Within hybrid DFT (HSE06), F on N's site in amorphous Si2N2O (remark: this method failed its lab check in oxides; a learned potential made the glass) is found to have a σ of ε(+2/+1) − E_VBM over sites of 0.40 eV.

Cu on Ga's site in amorphous InGaZnO4 was studied in hybrid DFT (HSE06) (remark: this method failed its lab check; a learned potential made the glass; often metastable), where its σ of ε(-1/-2) − E_VBM over sites equals 0.23 eV.

An interstitial Ag atom in melt-quenched amorphous Hf16.67Si16.67O66.67 (at.%) was studied in hybrid DFT (HSE06) (remark: this method failed its lab check; a learned potential made the glass; the carrier often lies away from the defect), where its σ of ε(+2/+1) − E_VBM over sites equals 0.37 eV.

Within hybrid DFT (HSE06), Si-site Ba in melt-quenched amorphous Si33.33O66.67 (at.%) (remark: this method failed its lab check; a learned potential made the glass; HSE06 spreads holes too much in silica) is found to have a σ of ε(0/-1) − E_VBM over sites of 0.45 eV and a σ of ε(0/-2) − E_VBM over sites of 0.33 eV.